Calculated properties

With MACE-MPA-0 (machine-learned potential), we obtain for the (110) face of IrRhAl2 (Fm-3m) (4.2 Å thick film) a surface energy γ of 2.0 J/m2.

With HSE12s, we obtain for the (010) face of Sc3CoCu2 (Cmmm) (13.4 Å thick film) (remark: doubtful: it includes the strain energy of another functional's geometry) a surface energy γ of 1.3 J/m2.

With DFT-r2SCAN, we obtain for the (001) face of LaRuIn4 (Pmma) (14.8 Å thick film) a surface energy γ of 1.0 J/m2.

Calculations on the (110) face of Hf2Zn2Ga (Cmmm) (8.0 Å thick film) with PET-OMat-S (machine-learned potential) yield a surface energy γ of 1.6 J/m2.

With DFT-PBEsol, we obtain for the (11-20) face of Fe6Co (R-3) (5.2 Å thick film) a surface energy γ of 3.2 J/m2.

Calculations on the (110) surface of Zr3RhN (Cmcm) (12.5 Å film) with DFT-HSE06 (remark: doubtful: it includes the strain energy of another functional's geometry) yield a surface energy γ of 2.1 J/m2.

Calculations on the (100) face of V9Ir (C2/m) (18.0 Å thick film) with vdW-DF2 (remark: doubtful: it includes the strain energy of another functional's geometry) yield a surface energy γ of 2.9 J/m2.

With DFT-HSE06, we obtain for the (11-20) face of CaAg2S2 (P-3m1) (10.3 Å thick film) a surface energy γ of 0.6 J/m2.

With r2SCAN+rVV10, we obtain for the (111) face of Ni8N (Fm-3m) (4.1 Å thick film) a surface energy γ of 2.4 J/m2.

With DFT-HSE06, we obtain for the (10-10) surface of Rb2NaP (P63/mmc) (18.2 Å film) (remark: doubtful: it includes the strain energy of another functional's geometry) a surface energy γ of 0.4 J/m2.

Calculations on the (010) face of Y6RhZn5 (Cmmm) (7.4 Å thick film) with DFT-HSE06 (remark: doubtful: it includes the strain energy of another functional's geometry) yield a surface energy γ of 1.2 J/m2.

Calculations on the (100) face of CoAuCu4Sn6 (C2/m) (12.5 Å thick film) with DFT-PBEsol yield a surface energy γ of 1.1 J/m2.

Calculations on the (100) surface of Ir2PdSi2 (P4/mbm) (17.5 Å film) with HSEsol+SOC (remark: doubtful: it includes the strain energy of another functional's geometry) yield a surface energy γ of 2.5 J/m2.

With DFT-PBEsol, we obtain for the (100) face of Zr2Ni2Sn (P4_2/mnm) (10.5 Å thick film) a surface energy γ of 2.1 J/m2.

With BEEF-vdW, we obtain for the (110) surface of Ni4AgAl5 (P4/mmm) (8.1 Å film) (remark: doubtful: it includes the strain energy of another functional's geometry) a surface energy γ of 1.5 J/m2.

With SCAN, we obtain for the (010) surface of Mg6SSe5 (C2/m) (5.7 Å film) (remark: doubtful: it includes the strain energy of another functional's geometry) a surface energy γ of 0.9 J/m2.

Calculations on the (11-20) surface of MgSc2O (R3m) (6.4 Å film) with DFT-r2SCAN yield a surface energy γ of 1.2 J/m2.

Calculations on the (100) face of BeCdSe2 (Pmn2_1) (5.8 Å thick film) with PET-MAD-S 1.6 (machine-learned potential) yield a surface energy γ of 0.4 J/m2.

Calculations on the (100) face of Cu2InAlTe4 (I-42m) (6.1 Å thick film) with PET-OMAD-S (machine-learned potential) yield a surface energy γ of 0.5 J/m2.

Calculations on the (010) face of SrZn2Al5 (Immm) (11.0 Å thick film) with MACE-MPA-0 (machine-learned potential) yield a surface energy γ of 0.9 J/m2.

Calculations on the (100) face of YAl3O6 (C2/c) (9.6 Å thick film) with DFT (LDA) (remark: doubtful: it includes the strain energy of another functional's geometry) yield a surface energy γ of 2.2 J/m2.

With TM, we obtain for the (110) face of Ru2RhNi2Al5 (P4mm) (8.4 Å thick film) (remark: doubtful: it includes the strain energy of another functional's geometry) a surface energy γ of 2.4 J/m2.

Calculations on the (100) surface of Ba2GaAsP (Pmmn) (6.4 Å film) with DFT-PBEsol yield a surface energy γ of 0.5 J/m2.

With DFT-PBEsol, we obtain for the (11-20) face of HgIn4As4Se (R3m) (6.5 Å thick film) a surface energy γ of 0.5 J/m2.